amorphous Al2O3 with 7.2 OH per nm², MoO2Br2 adsorbed on a full inhibitor layer of bis(dimethylamino)dimethylsilane (bound by SiMe2(NMe2)2 + H* → SiC4H12N* + C2H7N; 1.8 per nm²), less one molecule per cell,, 1.11 nm² cell | r2SCAN+rVV10 (remark: not checked against measurements; includes a rearrangement of the surface; one patch of a glass that a learned potential made; the slab has a lower form) | energy of molecular adsorption, with negative values meaning bound: -1.56 eV
amorphous Si3N4 with surface densities of 4.3 NH2 and 4.3 NH per nm², AsH3 adsorbed, 1.16 nm² periodic slab model | optB88-vdW//r2SCAN+rVV10 (remark: not checked against measurements; one patch of a glass that a learned potential made; the slab has a lower form) | energy of molecular adsorption, with negative values meaning bound: -0.40 eV
bare W(110) surface, HfI4 adsorbed on a full inhibitor layer of butanethiol (bound by BuSH → C4H9* + S* + ½ H2; 2.7 per nm²), less one molecule per cell,, 1.48 nm² periodic slab model | r2SCAN+rVV10 (remark: not checked against measurements) | energy of molecular adsorption, with negative values meaning bound: -3.57 eV
bare Ru(0001) surface, (1,3-cyclohexadiene)(p-cymene)ruthenium adsorbed on a full inhibitor layer of butanethiol (bound by BuSH → C4H9S* + ½ H2; 5.7 per nm²), less one molecule per cell,, 1.57 nm² periodic slab model | rev-vdW-DF2//r2SCAN+rVV10 (remark: not checked against measurements) | energy of molecular adsorption, with negative values meaning bound: -0.72 eV
amorphous SiO2 with 4.1 OH per nm², SiH4 adsorbed, 1.45 nm² cell | optB88-vdW//r2SCAN+rVV10 (remark: not checked against measurements; one patch of a glass that a learned potential made; the slab has a lower form) | energy of molecular adsorption, with negative values meaning bound: -0.44 eV
amorphous HfO2 film surface with an areal OH density of 6.7/nm², tetrakis(tert-butoxo)hafnium adsorbed on a full inhibitor layer of (dimethylamino)trimethylsilane (bound by SiMe3(NMe2) + H* → SiC3H9* + C2H7N; 2.5 per nm²), 1.19 nm² periodic slab model | rev-vdW-DF2//r2SCAN+rVV10 (remark: not checked against measurements; crowded by its periodic images; one patch of a glass that a learned potential made) | energy of molecular adsorption, with negative values meaning bound: -0.83 eV
bare Mo(110) surface, tetrakis(dimethylamido)hafnium adsorbed on a full inhibitor layer of pyridine (bound by pyridine → C5H4N* + ½ H2; 4.6 per nm²), less one molecule per cell,, 1.54 nm² periodic slab model | rev-vdW-DF2//r2SCAN+rVV10 (remark: not checked against measurements) | energy of molecular adsorption, with negative values meaning bound: -0.54 eV
bare Cu(111) surface, (cyclopentadienyl)tris(dimethylamido)hafnium adsorbed on a full inhibitor layer of methanesulfonic acid (bound by MeSO3H → CH3SO3* + ½ H2; 5.4 per nm²), 1.48 nm² periodic slab model | optB88-vdW//r2SCAN+rVV10 (remark: not checked against measurements; the reference layer relaxed to a lower form) | energy of molecular adsorption, with negative values meaning bound: -0.93 eV
amorphous TiO2 with 4.1 OH per nm², TiCl4 adsorbed on a full inhibitor layer of butanethiol (bound by BuSH + OH* → C4H9S* + H2O; 2.7 per nm²), less one molecule per cell,, 1.46 nm² cell | optB88-vdW//r2SCAN+rVV10 (remark: not checked against measurements; one patch of a glass that a learned potential made) | energy of molecular adsorption, with negative values meaning bound: -1.44 eV
bare (100) face of TiN, HfCl4 adsorbed on a full inhibitor layer of aniline (bound by aniline → C6H6N* + ½ H2; 4.5 per nm²), less one molecule per cell,, 1.78 nm² periodic slab model | r2SCAN+rVV10 (remark: not checked against measurements) | energy of molecular adsorption, with negative values meaning bound: -0.74 eV